Compound	Symmetry	Functional	Logarithmic volume derivative of the magnetic moment	Bulk modulus −V(∂P/∂V) [GPa]
FeSrC	#129	r2SCAN+rVV10	2.13	57.9
Cu2PdY8	#12	r2SCAN meta-GGA	3.88	52.7